At the r2SCAN+rVV10 level, the Ba-Ni-Ir compound Ba2NiIr in R3m shows a quadrupole coupling size (Ir) of 216 MHz and a highest NQR line (Ir) of 108 MHz.
According to r2SCAN with HSE06 band edges, a S-on-N substitution in Hf2ON2 in I4/mmm has a transition level above valence band (+1/0) of 2.17 eV and a transition level below conduction band (+1/0) of 0.85 eV.
According to r2SCAN, the Mg-Ru-Ga compound Mg3Ru2Ga3 in P-62m has a universal anisotropy index of 3.3.
At the r2SCAN + spin-orbit coupling level, Na3ScCr2S6 in C2/m shows an orbital moments (spins along b, Cr) of -0.017 μB and an orbital moments (spins along a, Cr) of -0.017 μB.
According to r2SCAN+rVV10, ordered Mg0.25Hg0.75Te in P-43m has a field gradient Vzz (Hg) of 1.13 ×10²¹ V/m², a field gradient's asymmetry (Hg) of 0.00, a quadrupole coupling size (Hg) of 10.6 MHz and a highest NQR line (Hg) of 5.30 MHz.
According to r2SCAN, the 197Au Mössbauer spectrum of Ti4AuGeC2 in P-6m2 has a quadrupole splitting (Au) of -3.76 mm/s, a field gradient Vzz (Au) of -35.5 ×10²¹ V/m² and a field gradient's asymmetry (Au) of 0.00.
At the r2SCAN + spin-orbit coupling level, V2MoRh in P4/mmm shows an orbital moments (spins along c, Rh) of 0.005 μB and an orbital moments (spins along a, Rh) of 0.006 μB.
According to r2SCAN, the 197Au Mössbauer spectrum of Zr-Cu-Au-Zn compound ZrCuAu2Zn2 in P-3m1 has a quadrupole splitting (Au) of 1.85 mm/s, a field gradient Vzz (Au) of 17.4 ×10²¹ V/m² and a field gradient's asymmetry (Au) of 0.00.
According to r2SCAN + spin-orbit coupling, the Mo-Fe-Ni compound Mo2FeNi6 in C2/m has a magnetic anisotropy constant of 0.046 MJ/m³ and a magnetic anisotropy energy of 0.030 meV per magnetic atom.
According to r2SCAN + spin-orbit coupling, the Mn-Pt-Zn compound Mn2Pt5Zn in Pbam has a magnetic anisotropy constant of 0.79 MJ/m³, a magnetic anisotropy energy of 0.29 meV per magnetic atom and a magnetic anisotropy field of 2.2 T.
According to r2SCAN, Zn2NF in Pna21 has a rms displacement at 298 K (F, a) of 0.145 Å, a rms displacement at 298 K (F, b) of 0.174 Å and a rms displacement at 298 K (F, c) of 0.149 Å.
According to r2SCAN + spin-orbit coupling, the iron zinc germanide Fe14ZnGe in Cmmm has a magnetic anisotropy constant of 0.098 MJ/m³, a magnetic anisotropy energy of 0.0083 meV per magnetic atom, a magnetic anisotropy field of 0.11 T, a magnetic hardness parameter of 0.16 and a bound on the energy product of 186 kJ/m³.
At the r2SCAN level, the barium rhodium phosphide Ba6RhP in R-3 shows a net magnetic moment of 0.0 μB per atom.
According to GW (G0W0 from HSE06), CdIn4Sb4Se in R3m has a theoretical least direct gap of 0.35 eV.
At the r2SCAN level, the lead zirconium oxide PbZr3O8 in I-42m shows a bulk over shear modulus of 4.26.
At the r2SCAN with HSE06 band edges level, C on O's site in SrAs2O6 in P-31m (in the growth that favours it most) (remark: further charges may be stable) shows a formation energy with Fermi level at valence band top (charge +2) of -0.13 eV.